1. one N guest atom on free-standing monolayer 1H-MoS2 in which one S of the top face is swapped for O, at the TS for diffusion through the layer: HSE06-D3(BJ) on r2SCAN+rVV10 geometries net magnetic moment 1 μ_B, calculated occupied–unoccupied gap at the Brillouin-zone centre (81-atom periodic sheet) 1.42 eV
2. intermediate (IM) on the aqueous-phase pathway for Al–Sb bond breaking by HBr in the AlCl2(H2O)-SbH2 cluster model of AlSb, 3 further explicit waters, etchant at 1 mol/L, its parts already together, direct path with no adduct; at this point: with the bond whole and no new group other than water on the metal: ωB97M-V/SMD//B3LYP-D4 Al-Sb Wiberg bond order (bond to the leaving group) 0.27, intrinsic atomic orbital (IAO) charge on the Al center 1.15 e, leaving Sb atom charge (IAO) 0.44 e
3. oxygen vacancy with an added hydrogen atom near the interface of amorphous Al2O3 deposited on β-Ga2O3(-201), 3.3 Å deep, β-Ga2O3 side of interface 1: r2SCAN meta-GGA (remark: one site in one model; the passivant doesn't stay bonded at the defect; the same calculation in HSE06 missed its lab check) ε(+3/+1) above the β-Ga2O3 valence band maximum 1.25 eV
4. amorphous phase of In-Ga-Zn-O with 1:4:1 cation stoichiometry, O atom (bonded to 3 Ga and 1 Zn; 3.92 Å from the defect) at an O vacancy holding one H (charge -1; as H on metal; the missing O was bonded to 3 Ga and 1 Zn; nearest metals Ga at 1.5 Å, Ga at 1.8 Å, Zn at 2.2 Å, Ga at 2.4 Å and Zn at 3.4 Å): HSE06 on r2SCAN geometries (remark: such values missed their lab check; a learned potential made the glass; it may ionize in a larger cell; metals trap two of the electrons, and in HSE06 such forms are almost never as stable as charge +1) ¹⁷O quadrupolar coupling constant C_Q -3.53 MHz
5. Ga-Zn-O in the amorphous phase (Ga:Zn at. ratio 1:2), 10 O atoms (those within 4 Å of the defect) at interstitial H (charge -1; as H on metal; nearest metals Ga at 1.5 Å, Ga at 2.6 Å, Zn at 2.9 Å, Zn at 3.0 Å and Ga at 3.1 Å): r2SCAN meta-GGA (remark: not checked against measurements; a learned potential made the glass; usually not the lowest form at this charge; includes a lasting rearrangement of the glass; without the cell's charged background, about 0.2 eV higher per unit of positive charge) average initial-state O 1s BE shift vs. the same atoms in the defect-free cell -0.29 eV
6. 4H-silicon carbide, defect pair of phosphorus at the carbon position and vanadium at the silicon position, 4H polytype, charge 0, spin 1, on the quasi-cubic site of C and the quasi-cubic site of Si, about C3v symmetry, nucleus: C with 3 Si at 1.84 Å and 1 V at 1.99 Å, 1.99 Å from the atom with the most spin, mean of 3 alike: HSE06 hybrid DFT ¹³C hyperfine A-tensor eigenvalue closest to zero -7.46 MHz, intermediate-magnitude principal value of the ¹³C hyperfine tensor -11.1 MHz, A(¹³C) principal value (largest in magnitude) -12.6 MHz, core contribution to A_iso(¹³C) 1.13 MHz
7. the gas-phase protolysis Sn(OH)3Cl + H2O → Sn(OH)4 + HCl: ωB97X-D3(BJ) ΔS‡ (298 K, 1 bar, singlet path, vs. separated reactants) -167.9 J/(mol K), ZPE correction to the singlet barrier height measured from the isolated reactants -1.3 kJ/mol
8. p(2×2)-O/Ir(111) (0.25 ML, fcc hollow), Cl atom (bonded to Si, and to Ir of the surface) of intact adsorbed SiCl2, adsorbed at an areal density of 0.98/nm²: RPBE ΔSCF on r2SCAN+rVV10 geometries (remark: not checked against measurements; a bond of the surface opens) Cl 2p3/2 BE shift (after adding the work function of the surface without adsorbates, reference: Cl attached to Si in SiCl2 vapor) -1.86 eV
9. hydroxylated α-Al2O3 (0001) facet with bridge-bonded OH at a surface concentration of 15.3/nm², C atom (in a molecule with no bond to the surface; bonded to O and Co; one of 2 alike) of intact adsorbed CoCp(CO)2, adsorbed at an areal density of 0.73/nm²: PBEsol ΔSCF on r2SCAN+rVV10 geometries (remark: its lab check passed, but had no case like this; less sure, as electrons probably drifted into a level that the hole pulls down) C 1s BE (vs. E_vac of the adsorbate-free surface, one-point calibration to experiment) 292.13 eV
10. Al2SbAs (space group P-4m2), interstitial Ru, an ordered alloy: HSE06 hybrid DFT (remark: a lower state may be missing; a charge may not be stable; this method missed its lab check) highest thermodynamically stable charge state 2 e
11. rock-salt ZnO co-doped with 8.33 at.% Na and 8.33 at.% Al (cation basis), fully relaxed, single Zn40Na4Al4O48 SQS: r2SCAN+rVV10 effective coordination number of Zn 5.8, mean bond length of zinc atoms 2.121 Å, effective coordination number of Al 6.0, mean bond length of aluminum atoms 1.951 Å, effective coordination number of Na 6.0, mean bond length of sodium atoms 2.254 Å
12. polar orthorhombic (Pca21) HfO2 with Ce on 12.5% of the cation sites, coherent with the (001) plane of the polar phase at +2% biaxial strain, in its own most stable orientation, one SQS supercell (Hf28Ce4O64): r2SCAN+rVV10 V per cation 34.88 Å^3, mean biaxial stress (tension positive) 5.9 GPa
13. hydroxylated α-cristobalite SiO2(101) (single silanols, 4.9 OH/nm²), band of the antisymmetric N-C stretch of CH3 bonded to N (3 modes per cell) at the reacting site after the step Ge-O-H* + Hf(NMe2)4 → Ge-O-Hf(NMe2)3* + HNMe2 (earlier: GeCl4 binds at O-H and loses Cl as HCl, then H2O replaces the grafted group's Cl with OH, releasing HCl (three times)), 1.6 nm² surface cell: rev-vdW-DF2 (remark: such values missed their lab check in r2SCAN+rVV10; the product may have lower forms) intensity-weighted centroid of the harmonic frequencies 1138 cm-1
14. Ga-Zn-O in the amorphous phase (Ga:Zn at. ratio 1:1), O atom (bonded to 3 Ga; 3.91 Å from the defect) at an O vacancy (charge +2; the missing O was bonded to 1 Ga and 3 Zn; nearest metals Ga at 2.2 Å, Zn at 2.7 Å, Zn at 2.8 Å, Zn at 2.8 Å and Zn at 3.1 Å): r2SCAN meta-GGA (remark: such values missed their lab check; a learned potential made the glass; includes a lasting rearrangement of the glass) ¹⁷O quadrupolar coupling constant C_Q 5.24 MHz, asymmetry parameter η of the electric field gradient tensor 0.09
15. titanium trialuminide (TiAl3) (space group I4/mmm), one S atom captured by the Ti monovacancy: RPBE on rescaled r2SCAN geometries (remark: not checked against measurements) log₁₀(N_vac/N_host) for a trapped S fraction of 0.5 at T = 100 °C -33.5, log₁₀(N_vac/N_host) for a trapped S fraction of 0.5 at T = 400 °C -19.2, log₁₀(N_vac/N_host) for a trapped S fraction of 0.5 at T = 800 °C -12.6
16. hafnium oxide (HfO2), primary O recoil, baddeleyite-type monoclinic phase with a < b < c and β = 99°, 192-atom cell, T = 0 K, primary knock-on atom bonded to 3 Hf, launched ~3° off [001] and 69° from head-on with a bonded neighbour, aimed to miss the O atom 2.6 Å ahead by 1.0 Å: r2SCAN molecular dynamics (remark: this method missed its lab check in oxides; may be off, as a trajectory didn't conserve energy well; from the kinematics of one head-on collision with a free atom) lowest H ion impact energy that can deliver the threshold recoil for any residual damage 106 eV, lowest He ion impact energy that can deliver the threshold recoil for any residual damage 37.0 eV, lowest B ion impact energy that can deliver the threshold recoil for any residual damage 24.6 eV, lowest F ion impact energy that can deliver the threshold recoil for any residual damage 23.9 eV, lowest Ar ion impact energy that can deliver the threshold recoil for any residual damage 29.0 eV, lowest As ion impact energy that can deliver the threshold recoil for any residual damage 40.9 eV